Computed values

formula & symmetry & system & functional & remark & ²⁹Si A-tensor principal component of least magnitude [MHz] & ²⁹Si principal hyperfine coupling constant (intermediate in magnitude) [MHz] & silicon-29 hyperfine interaction along the principal axis of strongest coupling [MHz] \\
\hline
diamond cubic Si & Fd-3m & Fe on Si's site, charge -1, spin 5/2, about Td symmetry, nucleus: Si with 4 Si at 2.34 to 2.36 Å, 3.86 Å from the atom with the most spin, mean of 12 alike & HSE06 & the isotropic part lacks core polarization & -2.93 & -2.98 & -4.97 \\